DFT results

We ran G₀W₀@HSE06 with spin-orbit coupling on ZnGeSb2 (R3m, No. 160) (start: HSE06) and found that its margin of the class by G0W0 is 0.03 eV, its inversion energy by G0W0 (negative if inverted) is -0.03 eV and its lasting inversion energy by G0W0 is -0.03 eV.